First-principles data

crystal & symmetry & case & functional & result & measured \\
\hline
AlC$_{4}$Hf$_{2}$Ti & Pmmm & - & vdW-DF-C09 & volume 11 Å3/atom & - \\
Cr3Si-type Nb$_{3}$Si & - & +1% strain along [110], no Poisson relaxation & PET-MAD-S 1.6 (machine-learned potential) & strain energy E$_{s}$ 1.136 meV per atom; axial stress under uniaxial loading (tensile positive) 2.154 GPa & - \\
CdCu$_{2}$S$_{2}$Se$_{2}$Sn & C2 & biaxially strained by +0.75% in the (001) plane & LDA & strain energy E$_{s}$ 0.629 meV per atom; mean in-plane stress σ$_{∥}$ (positive = tensile) 0.651 GPa & - \\
As$_{4}$Ga$_{3}$In$_{2}$Sb & Cm & - & GFN1-xTB (tight binding) & incompressibility 59 GPa & - \\
rhombohedral bismuth(III) telluride & R$\bar{3}$m & - & HISS & calculated band gap E$_{g}$ 1.0 eV & band gap 0.15 eV (tellurobismuthite) \\
BiZr$_{2}$ & I4/mmm & - & HSE06 & calculated band gap E$_{g}$ 0.0 eV & - \\
chalcopyrite silver indium diselenide & I$\bar{4}$2d & -4.5% strain along [110], no Poisson relaxation & GAM & strain energy E$_{s}$ 12.23 meV per atom; axial stress under uniaxial loading (tensile positive) -2.754 GPa & - \\
NiSi$_{2}$Ti$_{2}$ & P4/mbm & - & HSE06 & mean density of states in a window of roughly ±0.2 eV centred on E$_{F}$ 0.349 states/eV per atom; G$_{H}$ 113.5 GPa; Young's modulus (Voigt–Reuss–Hill average) 280.4 GPa; elastic stiffness constant C$_{11}$ 308.9 GPa; elastic stiffness constant C$_{12}$ 97.64 GPa; elastic stiffness constant C$_{13}$ 129.1 GPa & - \\